DFT results

r2SCAN+rVV10 predicts that Li2CePaTe4 (P2/m) has an enthalpy of formation of -1.25 eV/atom.